clean (0001) surface of ruthenium, C atom (bonded to 3 H and Hf, and to 3 Ru of the surface) of intact adsorbed Hf(MeCp)2Me(OMe), surface coverage 0.63 nm⁻²; r²SCAN ΔSCF on r²SCAN+rVV10 geometries (remark: not checked against measurements; partly dissociated, with a bond stretched by over 18%; at best metastable, as a reacted form is lower); core-level C 1s binding-energy shift (relative to C bonded to 3 H and Hf in gaseous Hf(MeCp)2Me(OMe), after adding the adsorbate-free surface's work function) 1.58 eV; initial-state part of the C 1s shift (relative to C bonded to 3 H and Hf in gaseous Hf(MeCp)2Me(OMe), after adding the adsorbate-free surface's work function) 4.30 eV; final-state (screening) part of the C 1s shift (relative to C bonded to 3 H and Hf in gaseous Hf(MeCp)2Me(OMe), after adding the adsorbate-free surface's work function) -2.72 eV
amorphous SiO2 with 4.1 OH groups/nm², C atom (in a molecule with no bond to the surface; bonded to 3 H and O; one of 3 alike) of intact adsorbed Si(nPr)(OMe)3, surface coverage 0.69 nm⁻²; PBEsol ΔSCF on r²SCAN+rVV10 geometries (remark: not checked against measurements; one small patch, and a learned potential made the glass; the surface is metastable, as it has a lower form); core-level C 1s binding-energy shift (relative to C bonded to 3 H and O in gaseous Si(nPr)(OMe)3, a mean over 3 such atoms) -0.07 eV
bare monoclinic HfO2(-111), C atom (in C9H21O3Ti; bonded to 3 H and C; one of 6 alike) of the adsorbed product of the step Ti(OiPr)4 → Ti(OiPr)3* + OiPr*, coverage 0.76 per nm²; PBEsol ΔSCF on r²SCAN+rVV10 geometries (remark: not checked against measurements; the product may have lower forms); core-level C 1s binding-energy shift (relative to C bonded to 3 H and C in gaseous Ti(OiPr)4) 0.01 eV
hydroxylated anatase TiO2(001) at a terminal OH coverage of 4.7 nm⁻², C atom (in C3H6O; bonded to 3 H and C; one of 2 alike) of reacted acetone (turned into C3H7O2 (with OH from the slab, on Ti)), surface coverage 0.78 nm⁻²; PBEsol ΔSCF on r²SCAN+rVV10 geometries (remark: not checked against measurements; the real surface's full reconstruction is left out; other products may be lower); C 1s core-level shift (CLS) relative to C bonded to 3 H and C in gas-phase acetone -1.01 eV
N-incorporated SiO2 on the polar surfaces of 4H-SiC, C atom (bonded to 2 H at 1.09 Å and 2 Si at 1.94 to 1.96 Å; bonded to the added H; 1.3 Å into the amorphous SiO2 from the interface at the Si face (0001) of 4H-SiC) at interstitial H (charge +1; 1.5 Å into the amorphous SiO2 from the interface at the Si face (0001) of 4H-SiC) in a stack; PBEsol ΔSCF on HSE06 geometries (remark: atoms' shifts narrowly missed their lab check; one small model of the interface; includes a wider rearrangement of the stack; atoms move off their sites; includes this model's interface dipole); ΔBE(C 1s) vs. the interior average of defect-free 4H-SiC 0.85 eV; initial-state contribution to the C 1s core-level shift relative to the mean line position inside defect-free 4H-SiC 0.23 eV; final-state contribution to the C 1s core-level shift relative to the mean line inside defect-free 4H-SiC 0.62 eV
clean (110) surface of tantalum, C atom (in C4F2; bonded to F and C, and to 3 Ta of the surface) of reacted hexafluorobutadiene (split into 4 × F (on Ta) and C4F2 (on Ta)), surface coverage 0.81 nm⁻²; PBEsol ΔSCF on r²SCAN+rVV10 geometries (remark: not checked against measurements; other products may be lower); vacuum-referenced C 1s binding-energy shift (work function of the adsorbate-free surface added) vs. gas-phase C4F6 (C bonded to 2 F and C) -5.72 eV
clean Ge(100)-p(2×2) surface with asymmetric dimers, C atom (in C6H18N3Ti; bonded to 3 H and N; one of 6 alike) of the adsorbed product of the step Ti(NMe2)4 → Ti(NMe2)3* + NMe2*, surface coverage 0.78 nm⁻²; PBEsol ΔSCF on r²SCAN+rVV10 geometries (remark: not checked against measurements; the product may have lower forms); core-level C 1s binding-energy shift relative to C bonded to 3 H and N in gaseous Ti(NMe2)4, a mean over 8 such atoms -0.27 eV
(110) surface of molybdenum with a 2×1 superstructure of oxygen in threefold hollows at half-monolayer coverage, C atom (bonded to H and 2 C, and to 2 Mo of the surface) of intact adsorbed (benzene)(1,3-cyclohexadiene)ruthenium, surface coverage 0.89 nm⁻²; r²SCAN ΔSCF on r²SCAN+rVV10 geometries (remark: not checked against measurements; partly dissociated, with a bond stretched by over 18%; at best metastable, as a reacted form is lower); core-level C 1s binding-energy shift (relative to C bonded to H, 2 C and Ru in gaseous Ru(C6H6)(chd), a mean over 6 such atoms, after adding the adsorbate-free surface's work function) -1.17 eV; initial-state part of the C 1s shift (relative to C bonded to H, 2 C and Ru in gaseous Ru(C6H6)(chd), a mean over 6 such atoms, after adding the adsorbate-free surface's work function) 1.15 eV; final-state (screening) part of the C 1s shift (relative to C bonded to H, 2 C and Ru in gaseous Ru(C6H6)(chd), a mean over 6 such atoms, after adding the adsorbate-free surface's work function) -2.32 eV
bare 4H-SiC(11-20), C atom (bonded to 3 H and C; one of 2 alike) of intact adsorbed acetylacetone (enol), coverage 0.93 per nm²; HSE06 ΔSCF on r²SCAN+rVV10 geometries (remark: not checked against measurements; at best metastable, as a reacted form is lower); C 1s BE shift relative to the free Hacac molecule (C bonded to 3 H and C), 2-atom average -1.60 eV
clean In0.5Ga0.5As(110), C atom (bonded to 2 C and N) of intact adsorbed aniline, surface coverage 0.69 nm⁻²; r²SCAN ΔSCF on r²SCAN+rVV10 geometries (remark: not checked against measurements; the alloy is an ordered stand-in; less sure, as electrons probably drifted into a level that the hole pulls down); C 1s core-electron binding energy shift (ΔCEBE) relative to C bonded to N and 2 C in an isolated aniline molecule -0.32 eV; final-state (screening) part of the C 1s shift (relative to C bonded to N and 2 C in gaseous aniline) -1.80 eV
bare (0001) β-Si3N4, C atom (bonded to 3 H and C; one of 4 alike) of intact adsorbed Zr(NEtMe)4, surface coverage 0.67 nm⁻²; PBEsol ΔSCF on r²SCAN+rVV10 geometries (remark: not checked against measurements; the surface is metastable, as it has a lower form; partly dissociated, with a bond stretched by over 18%); C 1s CLS referenced to C bonded to 3 H and C in the free Zr(NEtMe)4 molecule 0.36 eV
bare, unpassivated (-111) surface of the monoclinic polymorph of ZrO2, C atom (in C12H29N3Ta; bonded to N and 3 C) of reacted Ta(NtBu)(NEt2)3 (split into C12H29N3Ta (on O and Zr) and C4H10N (on Zr)), surface coverage 0.56 nm⁻²; HSE06 ΔSCF on r²SCAN+rVV10 geometries (remark: not checked against measurements; other products may be lower); core-level C 1s binding-energy shift (relative to C bonded to N and 3 C in gaseous Ta(NtBu)(NEt2)3) 0.36 eV
hydroxylated (0001) surface of wurtzite ZnO with 5.6 bridging OH groups per nm², C atom (in C9H21O3Ti; bonded to 3 H and C; one of 6 alike) of the adsorbed product of the step O-H* + Ti(OiPr)4 → O-Ti(OiPr)3* + iPrOH, surface coverage 0.92 nm⁻²; PBEsol ΔSCF on r²SCAN+rVV10 geometries (remark: not checked against measurements; the slab has an unscreened polarization field; the product may have lower forms); core-level C 1s binding-energy shift (relative to C bonded to 3 H and C in gaseous Ti(OiPr)4) -2.35 eV
clean Si(100)-p(2×2) surface with asymmetric dimers, C atom (bonded to H and 2 C; one of 3 alike) of intact adsorbed pyridine, surface coverage 0.85 nm⁻²; r²SCAN ΔSCF on r²SCAN+rVV10 geometries (remark: not checked against measurements; less sure, as electrons probably drifted into a level that the hole pulls down); ΔEB(C 1s) vs. C bonded to H and 2 C in pyridine gas, averaged over 3 such atoms -0.31 eV; final-state (screening) part of the C 1s shift (relative to C bonded to H and 2 C in gaseous pyridine, a mean over 3 such atoms) -2.16 eV
bare Si0.5Ge0.5(100), with buckled dimers (p(2×2)), C atom (bonded to 2 H, O and C) of intact adsorbed EtOH, coverage 0.82 per nm²; HSE06 ΔSCF on r²SCAN+rVV10 geometries (remark: not checked against measurements; one random arrangement of the alloy; less sure, as electrons probably drifted into a level that the hole pulls down); C 1s core-level shift (CLS) vs. gas-phase EtOH C bonded to 2 H, O and C -0.18 eV
bare AlN(10-10), C atom (in C2H5Zn; bonded to 2 H, C and Zn) of the adsorbed product of the step ZnEt2 → ZnEt* + Et*, coverage 1.08 per nm²; PBEsol ΔSCF on r²SCAN+rVV10 geometries (remark: not checked against measurements; the product may have lower forms); ΔBE(C 1s) relative to C bonded to 2 H, C and Zn in gaseous ZnEt2 -0.28 eV